{"compound": "Si_S in free-standing monolayer 2H-MoS2", "method": "dielectric-dependent range-separated hybrid r2SCAN", "thermodynamically stable charge state with the Fermi level at mid-gap [e]": -1, "most positive thermodynamically stable charge [e]": 1, "lowest stable charge state [e]": -1}
{"compound": "Na_B in free-standing monolayer h-BN", "method": "HSE06", "thermodynamically stable charge state with the Fermi level at mid-gap [e]": 0.00, "most positive thermodynamically stable charge [e]": 0.00, "lowest stable charge state [e]": -2}